According to rVV10, a sheet of WSSe (space group Pm) (2 layers) (remark: doubtful) has an IP of 5.25 eV.
According to HSE, the (001) surface of K2TiBr4I2 (space group C2/m) (6.2 Å film) has an IP of 6.67 eV.